Interstitial Ta in alpha-Si3N4 [P31c] was studied in DD-RSH-CAM, where its shortest Ta–N separation, defect charge +4 equals 2.20 Å, its shortest Ta–N separation, defect charge +3 equals 2.32 Å, its shortest Ta–N separation, defect charge +2 equals 2.32 Å, its shortest Ta–N separation, defect charge +1 equals 2.36 Å, its shortest Ta–N separation, defect charge -1 equals 2.34 Å and its shortest Ta–N separation, defect charge -2 equals 2.17 Å.
Within r²SCAN+rVV10, the Ta_B defect in h-boron nitride [P6_3/mmc, no. 194] is found to have a shortest Ta–N separation, defect charge -1 of 1.97 Å, a Δr(Ta) from the lattice site, q = -1 of 1.40 Å, a shortest Ta–N separation, defect charge -2 of 2.01 Å and a Δr(Ta) from the lattice site, q = -2 of 1.45 Å.
Within DD-RSH-CAM, the Ta_Al defect in ordered Ga0.125Al0.875N [Cm, no. 8] (ordered alloy, Wyckoff position 4b, coordinated by 4 N at an average distance of 1.89 Å) is found to have a shortest Ta–N separation, defect charge +2 of 1.93 Å, a Δr(Ta) from the lattice site, q = +2 of 0.05 Å, a shortest Ta–N separation, defect charge +1 of 1.94 Å, a Δr(Ta) from the lattice site, q = +1 of 0.16 Å, a shortest Ta–N separation, defect charge 0 of 2.03 Å and a Δr(Ta) from the lattice site, q = 0 of 0.28 Å.